DFT results

HSE06 predicts that the (001) surface of BaAu2S2 (space group I41/amd) (ending in half a plane of BaS2 over 2 Au, from the bulk band edges) has an ionization potential (IP) of 5.23 eV.

HSE06 gives a (10-10) slab of hexagonal K2GeF6 (space group P63mc) (top layer a half layer of K, then F, from the bulk band edges) an ionization potential (IP) of 9.19 eV.

r2SCAN+rVV10 gives a (100) slab of laurionite-type Ba(OH)I (top layer I, then O, from the bulk band edges) an ionization potential (IP) of 6.87 eV.

r2SCAN+U predicts that the (01-12) surface of CuCrO2 (space group R-3m) (ending in O over CuCr, from the bulk band edges) has an ionization potential (IP) of 4.94 eV.